Q: What does RPBE on rescaled r²SCAN geometries give for a free-standing 1.64 nm diameter [100] nanowire of TaAs [I41md] (42 atoms per repeat, as Ta21As21, 300 K, current along the wire) (remark: not checked against measurements; partly reconstructed from the ideal cut; functionals differ widely on its moments; its moments gain little, and may vanish with more k-points; the k-mesh may miscount a channel)?
A: The conductance in the ballistic limit is 4.61 G₀, the ballistic conductance per unit area is 0.165 ×10¹⁵ S/m², the area-normalized ballistic conductance relative to bulk is 4.08, the conductivity ratio σ/σ_bulk assuming equal, constant relaxation times is 1.26 and the majority-spin ballistic conductance fraction G_maj/(G_maj + G_min) is 50 %.

Task: estimate the RPBE on rescaled r²SCAN geometries result for an isolated [111] nanowire with a diameter of 0.95 nm, made of Al [Fm-3m, #225] (31 atoms per repeat, 300 K, current along the wire) (remark: not checked against measurements).
Answer: conductance in the ballistic limit 8.68 G₀, ballistic conductance per unit area 0.911 ×10¹⁵ S/m², area-normalized ballistic conductance relative to bulk 0.624 and conductivity ratio σ/σ_bulk assuming equal, constant relaxation times 0.398

Q: What does r²SCAN give for an isolated [100] nanowire with a diameter of 0.95 nm, made of Al1 Ru1 [Pm-3m, #221] (16 atoms per repeat, as Al8Ru8, 300 K, current along the wire) (remark: not checked against measurements; magnetic here, unlike the bulk, perhaps spuriously; functionals differ widely on its moments)?
A: The conductance in the ballistic limit (Fermi energy shifted by -0.2 eV) is 13.3 G₀, the conductance in the ballistic limit (Fermi energy shifted by -0.1 eV) is 12.2 G₀, the conductance in the ballistic limit (Fermi energy shifted by +0.1 eV) is 11.3 G₀ and the conductance in the ballistic limit (Fermi energy shifted by +0.2 eV) is 11.3 G₀.

Q: What does PBEsol on rescaled r²SCAN geometries give for a free-standing 0.42 nm diameter [100] nanowire of TiSi [Pnma] (6 atoms per repeat, as Ti3Si3, 300 K, current along the wire) (remark: not checked against measurements; partly reconstructed from the ideal cut; gapped, so only thermal carriers conduct and the value is very unsure)?
A: The conductance in the ballistic limit is 0.0272 G₀, the ballistic conductance per unit area is 0.0157 ×10¹⁵ S/m², the area-normalized ballistic conductance relative to bulk is 0.0618 and the conductivity ratio σ/σ_bulk assuming equal, constant relaxation times is 0.0195.

Task: estimate the r²SCAN result for a free-standing 0.48 nm diameter [100] nanowire of TiN [Fm-3m] (8 atoms per repeat, as Ti4N4, 300 K, current along the wire) (remark: not checked against measurements).
Answer: conductance in the ballistic limit 3.00 G₀, ballistic conductance per unit area 1.30 ×10¹⁵ S/m², area-normalized ballistic conductance relative to bulk 1.15 and conductivity ratio σ/σ_bulk assuming equal, constant relaxation times 0.999

Task: estimate the PBEsol on rescaled r²SCAN geometries result for an isolated [111] nanowire with a diameter of 0.44 nm, made of Al1 Ir1 [Pm-3m, #221] (6 atoms per repeat, as Al3Ir3, 300 K, current along the wire) (remark: not checked against measurements).
Answer: conductance in the ballistic limit (Fermi energy shifted by -0.2 eV) 2.32 G₀, conductance in the ballistic limit (Fermi energy shifted by -0.1 eV) 2.40 G₀, conductance in the ballistic limit (Fermi energy shifted by +0.1 eV) 2.96 G₀ and conductance in the ballistic limit (Fermi energy shifted by +0.2 eV) 2.46 G₀

Q: What does RPBE on rescaled r²SCAN geometries give for a free-standing 0.6 nm diameter [2-1-10] nanowire of WC [P-6m2] (8 atoms per repeat, as W4C4, 300 K, current along the wire) (remark: not checked against measurements)?
A: The conductance in the ballistic limit is 4.22 G₀, the ballistic conductance per unit area is 1.12 ×10¹⁵ S/m², the area-normalized ballistic conductance relative to bulk is 4.09 and the conductivity ratio σ/σ_bulk assuming equal, constant relaxation times is 4.55.

Task: estimate the PBEsol on rescaled r²SCAN geometries result for a free-standing 0.63 nm diameter [110] nanowire of Ir [Fm-3m] (6 atoms per repeat, 300 K, current along the wire) (remark: not checked against measurements; the relaxation wasn't fully converged; functionals differ widely on its moments).
Answer: conductance in the ballistic limit 9.73 G₀, ballistic conductance per unit area 2.42 ×10¹⁵ S/m², area-normalized ballistic conductance relative to bulk 1.18 and conductivity ratio σ/σ_bulk assuming equal, constant relaxation times 0.562